Calculations on rock-salt LaAs (space group Fm-3m) with DFT-PBEsol yield an arithmetic mean of the Voigt and Reuss shear moduli of 43.27 GPa, a polycrystalline Young's modulus (Hill) of 107.9 GPa, an elastic stiffness c11 of 170.1 GPa, an elastic stiffness c12 of 21.38 GPa, an elastic stiffness c44 of 29.63 GPa and a Poisson's ratio (Hill) of 0.247.